HgCrTeO6 (space group C2/c); r²SCAN+rVV10; largest atomic moment 1.65 μB; magnetisation 0.00 T; lead of parallel spins over the best other order -5 meV per magnetic atom
PtCrSbO6 (space group P42nm); HSE06; largest atomic moment 2.43 μB; magnetisation 0.00 T; lead of parallel spins over the best other order -2 meV per magnetic atom
Rb2LiMoCl6 (space group Fm-3m); r²SCAN+U+rVV10; largest atomic moment 2.14 μB; magnetisation 0.00 T; lead of parallel spins over the best other order -4 meV per magnetic atom
La2AlGe2 (space group Immm); r2SCAN; largest atomic moment 0.11 μB; magnetisation 0.06 T; size of the spin polarisation at Fermi level 13 %; lead of parallel spins over the best other order 10 meV per magnetic atom
ReSb7Te16F48 (space group P1); r²SCAN+rVV10 (remark: the magnetic order is undecided); largest atomic moment 0.89 μB; magnetisation 0.02 T; lead of parallel spins over the best other order 0.0 meV per magnetic atom
Sc8V7WO32 (space group P1); r2SCAN (remark: the magnetic order is undecided); largest atomic moment 0.70 μB; magnetisation 0.00 T; lead of parallel spins over the best other order -1 meV per magnetic atom
Zr2Fe7 (space group C2/m); r2SCAN; largest atomic moment 2.75 μB; magnetisation 1.44 T; size of the spin polarisation at Fermi level 16 %; lead of parallel spins over the best other order 73 meV per magnetic atom
β-CrAsO4; r²SCAN+rVV10; largest atomic moment 2.37 μB; magnetisation 0.00 T; lead of parallel spins over the best other order -1 meV per magnetic atom
YMnSi (space group P4/nmm); PBEsol (remark: the magnetic order is undecided); largest atomic moment 1.87 μB; magnetisation 0.40 T; size of the spin polarisation at Fermi level 51 %; lead of parallel spins over the best other order 0.0 meV per magnetic atom
KTP-type KCr(PO4)F; r²SCAN+U (remark: the magnetic order is undecided); largest atomic moment 2.43 μB; magnetisation 0.33 T; lead of parallel spins over the best other order 0.0 meV per magnetic atom
Bi8Al7Cr(BO3)16 (space group P1); r2SCAN (remark: the magnetic order is undecided); largest atomic moment 2.29 μB; magnetisation 0.03 T; lead of parallel spins over the best other order 0.0 meV per magnetic atom
Ti5TaC3 (space group C2/m); r2SCAN; largest atomic moment 0.04 μB; magnetisation 0.02 T; size of the spin polarisation at Fermi level 10 %